DFT results

formula & space group & theory & result \\
\hline
GaInAs2 & P-4m2 & PBEsol & crystal density 5.458 g/cm^3; mean nearest-neighbour distance 2.530 angstrom; unit-cell edge length a 4.152 angstrom; unit cell dimension c 11.80 angstrom; avg. NN distance at the In site (4 neighbors) 2.613 angstrom \\
AlBN2 & P-4m2 & PBEsol & Hill shear modulus 179.8 GPa; E_Hill 440.6 GPa; C11 566.1 GPa; C12 39.84 GPa; C13 171.4 GPa \\
CuIrPtRu & P3m1 & PET-MAD-S 1.6 (machine-learned potential) & C44 70.16 GPa; ν_VRH 0.305; longitudinal acoustic velocity (polycrystalline average) 4.780 km/s; polycrystalline shear wave velocity 2.530 km/s; Debye temperature ΘD from the average sound velocity 350.6 K \\
strontium digermanide & P6/mmm & r2SCAN & crystal density 5.026 g/cm^3; mean nearest-neighbour distance 2.847 angstrom; unit-cell edge length a 4.440 angstrom; unit cell dimension c 4.507 angstrom; avg. NN distance at the Ge site (3 neighbors) 2.563 angstrom \\